Ba₂Pd₆AuGe (space group C2/m, No. 12) was studied in DFT-r2SCAN, where its permittivity at 633 nm (ε1) equals 2.5 and its permittivity at 633 nm (ε2) equals 20.